benzene adsorbed on bare RuO2(110), intact molecule, surface coverage 0.85 nm^-2; r2SCAN+rVV10 (remark: this method missed its lab check; the slab's magnetism is unchecked; the slab's magnetism is probably much exaggerated); E_slab+ads − E_slab − E_ads,free: -1.39 eV
H2S adsorbed on Si(111), with one OH on each top Si atom, coverage 0.87 per nm², intact; rev-vdW-DF2//r2SCAN+rVV10 (remark: not checked against measurements; an idealized termination); E_slab+ads − E_slab − E_ads,free: -0.44 eV
MoOF2 adsorbed on Mo(110) with an O precoverage of 10.7 nm⁻², 1.12 nm² surface supercell; rev-vdW-DF2 (remark: this method missed its lab check on clean surfaces; the layer rearranges into a higher form than its reference, and a lower one may exist; an adsorbed state may be short-lived; the layer has a lower arrangement that the search missed); chemisorption or physisorption energy (negative if bound): -3.06 eV; coverage-induced change in adsorption energy from the clean surface (positive if weaker): 1.39 eV
MoF6 on an a-InGaZnO4 surface with an OH density of 6.9 nm⁻², intact molecule, surface coverage 0.86 nm^-2; rev-vdW-DF2//r2SCAN+rVV10 (remark: not checked against measurements; one small patch, and a learned potential made the glass; the surface is metastable, as it has a lower form; at best metastable, as a reacted form is lower in r2SCAN+rVV10; a bond of the surface opens); E_slab+ads − E_slab − E_ads,free: -1.78 eV
H2O on NH2-functionalized α-cristobalite SiO2(101) (4.9 NH2 per nm²), intact molecule, surface coverage 0.61 nm^-2; RPA@PBEsol//r2SCAN+rVV10 (remark: not checked against measurements; the surface is metastable, as it has a lower form); E_slab+ads − E_slab − E_ads,free: -0.44 eV
HCHO adsorbed on the hydroxylated monoclinic HfO2 (-111) surface (2.3 terminal OH/nm² and 2.3 bridging OH/nm²), intact molecule, surface coverage 0.76 nm^-2; r2SCAN+rVV10 (remark: not checked against measurements; a bond of the surface opens); E_slab+ads − E_slab − E_ads,free: -1.53 eV
W(CO)6 adsorbed on a β-Si3N4(0001) surface terminated with 6.0 OH nm⁻² and 6.0 NH nm⁻², intact molecule, surface coverage 0.67 nm^-2; rev-vdW-DF2//r2SCAN+rVV10 (remark: not checked against measurements; the surface is metastable, as it has a lower form); E_slab+ads − E_slab − E_ads,free: -0.50 eV
AlCl2F adsorbed on the Al/Co-terminated CoAl(110) surface; optB88-vdW//rev-vdW-DF2 (remark: the same calculation in rev-vdW-DF2 missed its lab check; some starts fell apart, so it may be short-lived); chemisorption or physisorption energy (negative if bound): -2.05 eV; reaction energy to form it from solid aluminum and gaseous HCl, HF and H2: -5.60 eV
Ta(NMe2)5 adsorbed on Ru(0001), with a full layer of H in fcc hollows, intact molecule, surface coverage 0.99 nm^-2; r2SCAN+rVV10 (remark: not checked against measurements; at best metastable, as a reacted form is lower in r2SCAN+rVV10); E_slab+ads − E_slab − E_ads,free: -1.05 eV
NbCl5 on θ = 0.25 ML O (fcc hollows, 2×2) on Ir(111), intact molecule, surface coverage 0.98 nm^-2; vdW-DF2 (remark: not checked against measurements; partly dissociated, with a bond stretched by over 18%; at best metastable, as a reacted form is lower in r2SCAN+rVV10; a bond of the surface opens); E_slab+ads − E_slab − E_ads,free: -2.00 eV
CO2(ads) on Al-terminated CuAl2(001), θ phase; optB88-vdW//rev-vdW-DF2 (remark: the same calculation in rev-vdW-DF2 missed its lab check); chemisorption or physisorption energy (negative if bound): -1.57 eV; E_f [H2O(g)/CH4(g)/H2(g) reference]: 0.30 eV
PH3 adsorbate on Cu(111); optB88-vdW//rev-vdW-DF2 (remark: the same calculation in rev-vdW-DF2 missed its lab check); chemisorption or physisorption energy (negative if bound): -0.78 eV